BH2 on F-precovered Ir(111) (7.8 F/nm²), slab cell with a surface area of 1.03 nm² / RPBE//rev-vdW-DF2 (remark: the same calculation in rev-vdW-DF2 missed its lab check on clean surfaces) / formation energy (against BH3(g) and H2(g)): -1.69 eV / change in adsorption energy from the clean surface (positive if weaker): 0.06 eV
W solute at the Σ3 (111)[1-10] STGB in fcc Cu, one impurity atom per 0.66 nm² / r2SCAN (remark: not checked against measurements) / free-surface segregation energy from a substitutional site in bulk Cu (negative if bound) (solute at its most stable site on either fracture surface): 0.02 eV